Simulation summary

Calculations on GaTaO$_4$ (gallium tantalate) (space group C2/m) with DFT-r2SCAN yield a vibrational free energy (50 K) of 71 meV/atom, a vibrational free energy (100 K) of 70 meV/atom, a vibrational free energy (200 K) of 61 meV/atom, a vibrational free energy (298 K) of 45 meV/atom, a vibrational free energy (600 K) of -40 meV/atom and a vibrational free energy (1000 K) of -206 meV/atom.

With DFT-r2SCAN, we obtain for MoRuP (space group Pnma) a vibrational free energy (50 K) of 44 meV/atom, a vibrational free energy (100 K) of 43 meV/atom, a vibrational free energy (200 K) of 31 meV/atom, a vibrational free energy (298 K) of 9 meV/atom, a vibrational free energy (600 K) of -98 meV/atom and a vibrational free energy (1000 K) of -297 meV/atom.

With r²SCAN+rVV10, we obtain for NaCsS (space group P4/nmm) a vibrational free energy (50 K) of 23 meV/atom, a vibrational free energy (100 K) of 17 meV/atom, a vibrational free energy (200 K) of -8 meV/atom, a vibrational free energy (298 K) of -45 meV/atom, a vibrational free energy (600 K) of -202 meV/atom and a vibrational free energy (1000 K) of -469 meV/atom.

Calculations on SnGeTe$_2$ (space group R3m) with r²SCAN+rVV10 yield a vibrational free energy (50 K) of 16 meV/atom, a vibrational free energy (100 K) of 8 meV/atom, a vibrational free energy (200 K) of -24 meV/atom, a vibrational free energy (298 K) of -67 meV/atom, a vibrational free energy (600 K) of -245 meV/atom and a vibrational free energy (1000 K) of -541 meV/atom.